{"formula": "a-Al2O3 (7.2 OH/nm²)", "case": "reaction Mo(CO)6 → Mo(CO)5* + CO at a full inhibitor layer of 1-octanethiol (bound by OctSH + OH* → C8H17S* + H2O; 4.5 per nm²), less one molecule per cell,, lateral cell area 1.11 nm², under 10 Pa of gas", "xc": "transition-state theory on optB88-vdW//r2SCAN+rVV10", "remark": "not checked against measurements; from a constrained structure, not a true saddle; one patch of a glass that a learned potential made; the final products' energy is unknown; the slab has a lower form; with estimated vibrations", "log10(net TOF / s⁻¹) at 150 °C, without competing reactions": -44.8, "log10(net TOF / s⁻¹) at 250 °C, without competing reactions": -36.3, "log10(net TOF / s⁻¹) at 350 °C, without competing reactions": -30.5}
{"formula": "V_S near the interface of amorphous HfO2 deposited on monolayer WS2", "case": "interface 1, 1.5 Å into the single-layer WS2, bonded to 3 W", "xc": "r2SCAN+rVV10", "remark": "one site in one model; the same calculation in HSE06 missed its lab check", "effective correlation energy U for defect charge q = -1 [eV]": 0.58, "effective correlation energy U for defect charge q = -2 [eV]": 0.55}
{"formula": "decomposition of surface-bound WOI4 to surface-bound WI4 and oxygen adatom on W(110)", "xc": "harmonic transition-state theory on r2SCAN+rVV10//rev-vdW-DF2", "remark": "the same calculation in rev-vdW-DF2 missed its lab check on barriers; no saddle, as the path falls straight to the products; a reactant or product has no intact minimum; further bonds break past the saddle", "log10 kb (s⁻¹ per site, unit coverages) at 300 °C": 3.8}
{"formula": "diamond cubic Si", "sg": "Fd-3m", "case": "Ba on Si's site", "xc": "r2SCAN with HSE06 band edges", "remark": "a further charge may be stable", "maximum stable charge state [e]": 1, "lowest stable charge state [e]": -1}
{"formula": "rupture of the silicon–oxygen bond of the low-k organosilicate model compound Si(CH3)2(OH)-OSi(OH)3 by the F⁻ anion in an aqueous medium", "case": "adduct-free direct pathway, 1 M etchant, 3 added explicit waters", "xc": "ωB97M-V/SMD//B3LYP-D4", "remark": "this method missed its lab check; a lower path may exist", "gas-phase electronic contribution to the activation free energy at 25 °C [kJ/mol]": -68.0, "continuum solvation correction ΔΔG_solv to the free-energy barrier at 25 °C [kJ/mol]": 84.1, "zero-point energy contribution to the Gibbs free energy of activation at 25 °C [kJ/mol]": 18.1, "ΔH‡_thermal (25 °C, excl. ZPE) [kJ/mol]": -6.0, "entropic contribution (−TΔS‡) to the Gibbs free energy of activation at 25 °C [kJ/mol]": 71.2}
{"formula": "Si(001)-(2×1):H", "case": "neutral As atom on Si's site, 2.36 nm² supercell", "xc": "r2SCAN+rVV10", "remark": "this method missed its lab check", "energy change on moving the atom from the ninth to the sixth layer [eV]": 0.01, "segregation energy from the ninth atomic layer to the top atomic layer, with that site's H gone to the gas as ½ H2 (negative if favourable) [eV]": -0.90}
{"formula": "yttrium nickel boride YNi4B", "sg": "P6/mmm, No. 191", "case": "geometry optimized at the r²SCAN level", "xc": "LAK", "areal ballistic conductance for transport normal to the (0001) plane [×10¹⁵ S/m²]": 0.628, "areal ballistic conductance for transport normal to the (10-10) plane [×10¹⁵ S/m²]": 0.334, "areal ballistic conductance for transport normal to the (11-20) plane [×10¹⁵ S/m²]": 0.337, "areal ballistic conductance for transport normal to the (10-11) plane [×10¹⁵ S/m²]": 0.482}
{"formula": "clean Cu(111)", "case": "tricarbonyl(trimethylenemethane)ruthenium adsorbed on a full inhibitor layer of hexanethiol (bound by HexSH → C6H13S* + ½ H2; 6.1 per nm²), lateral cell area 1.48 nm², under 10 Pa of gas", "xc": "transition-state theory on optB88-vdW//r2SCAN+rVV10", "remark": "not checked against measurements; with estimated vibrations", "lg θeq for molecular adsorption at 250 °C, with no reactions considered": -10.9}
{"formula": "gas-phase dissociative ionization e⁻ + Ti(NH2)2(NMe2)2 → Ti(NH2)2(NMe2)⁺ + NMe2 + 2 e⁻", "xc": "r2SCAN-D4//ωB97X-D3(BJ)", "remark": "not checked against measurements", "thermochemical reaction threshold ΔE(0 K) [eV]": 9.08}
{"formula": "the gas-phase reaction NHI2 → NI2 + H", "xc": "PBE0-D3(BJ)", "N-H bond distance to the departing ligand in the reactant complex [Å]": 1.019, "Σ(Wiberg-Mayer bond orders) to the leaving ligand": 0.88, "k_rel (relaxed force constant) of the bond undergoing dissociation [N/m]": 675, "Bader fragment charge of the leaving ligand before dissociation [e]": 0.40, "unrelaxed electronic dissociation energy [kJ/mol]": 372}
{"formula": "intermetallic Ca3Au4", "sg": "R-3, No. 148", "case": "geometry optimized at the r²SCAN level", "xc": "r2SCAN", "areal ballistic conductance for transport normal to the (0001) plane [×10¹⁵ S/m²]": 0.345, "areal ballistic conductance for transport normal to the (10-10) plane [×10¹⁵ S/m²]": 0.311, "areal ballistic conductance for transport normal to the (11-20) plane [×10¹⁵ S/m²]": 0.310, "areal ballistic conductance for transport normal to the (10-11) plane [×10¹⁵ S/m²]": 0.345}
{"formula": "Pca2₁ HfO2 with 6.25% In on cation sites, compensated by vacancies on 1.56% of O sites", "case": "stress-free boundary conditions, one quasirandom Hf30In2O63 simulation cell, whole-cell polarization switching that swaps polar and spacer layers", "xc": "r2SCAN", "remark": "not checked against measurements; another path to the same state is lower", "ferroelectric switching barrier [meV per formula unit]": 68.1}
{"formula": "Hdmpd adsorbed on Ru(10-15)", "case": "Hdmpd: 2,4-dimethyl-1,3-pentadiene", "xc": "optB88-vdW//rev-vdW-DF2", "remark": "the same calculation in rev-vdW-DF2 missed its lab check on binding energies", "harmonic free energy of adsorption at 10 Pa and 200 °C [eV]": -1.75, "harmonic free energy of adsorption at 10 Pa and 300 °C [eV]": -1.45, "harmonic free energy of adsorption at 10 Pa and 400 °C [eV]": -1.16}
{"formula": "hafnium zirconate", "sg": "Pc, No. 7", "case": "iron atom occupying a hafnium lattice site, polar orthorhombic phase, Hf and Zr in alternate (001) planes, charge -1, spin 5/2, about C1 symmetry, nucleus: O with 1 Fe at 2.01 Å and 2 Zr at 2.02 to 2.15 Å, 2.01 Å from the atom with the most spin", "xc": "r2SCAN on HSE06 geometries", "¹⁷O NQCC [MHz]": -2.16, "∫(ρ↑ − ρ↓) dV over the atom's Voronoi cell [electrons]": 0.141}
{"formula": "gallium monoarsenide", "sg": "P6_3mc, No. 186", "case": "I3 (T2) fault on the (0001) plane, image separation of 53 Å", "xc": "r2SCAN", "remark": "not checked against measurements; a shift away from the gap comes only from the repetition", "calculated decrease in band gap [eV]": 0.001, "ΔEv relative to the perfect crystal [eV]": -0.008, "conduction band offset relative to the perfect crystal (positive upward) [eV]": -0.009}
{"formula": "product complex (PC) of WCl5(g) + SiH(NH2)3(g) → WHCl4(g) + SiCl(NH2)3(g)", "case": "doublet; second reactant: a molecular model of a hydride on nitride; surface modeled: silicon nitride", "xc": "r2SCAN-D4//ωB97X-D3(BJ)", "remark": "not checked against measurements; strong spin-orbit coupling is left out", "298 K enthalpy referenced to the isolated reactants [kJ/mol]": -114.0}